Simulation summary

compound	space group	method	largest shear thickness coupling k2 [%]	largest clamped film e31f [C/m²]	largest harvesting figure [GPa]
La3CuSiSe7	P63	r2SCAN+rVV10 and r2SCAN	3.7	0.61	2.7
Bi2Sb2Te3Se3	R3m	r2SCAN+rVV10 and r2SCAN	0.8	0.36	0.16
phenakite-type LiGaSiO₄	-	r2SCAN	0.1	0.06	0.08
Zr7O11N2	P1	r2SCAN	5.8	1.64	9.7
Ba2In2O5	Pmm2	r2SCAN	4.4	0.88	5.0
TiGeO₄	I4̄m2	r2SCAN	1.4	0.68	4.1
ekanite (Ca₂ThSi₈O₂₀)	-	r2SCAN	0.1	0.11	0.18
MgSc2HfS6	R3	r2SCAN	0.5	0.28	0.43
La₄VOSe₆	P6₃mc	r2SCAN and PBEsol+U	0.7	0.16	0.13
half-Heusler ErPdSb	-	r2SCAN	1.2	0.35	0.76
SrSnTeO₆	P312	r2SCAN	0.5	0.25	0.73
Ag₃NbSe₄	P4̄3m	r2SCAN+rVV10 and r2SCAN	1.3	0.11	0.22